DFT results

Crystal	Symmetry	Theory	Hole Fermi surface complexity factor (HSE06)	HSE06 hole effective mass along the lightest direction [m0]	Largest eigenvalue of the HSE06 hole effective mass tensor [m0]	min[E_VB1(k) − E_VB2(k)] for the top two valence bands near the VBM (HSE06) [eV]	Assured valence-band Fermi surface complexity factor N_v*K* from HSE06	Assured hole DOS mass m_dh calculated with the HSE06 hybrid functional [m0]
MgBeTe2	No. 122	hybrid DFT (HSE06)	1.1	0.57	0.65	0.01	1.1	0.66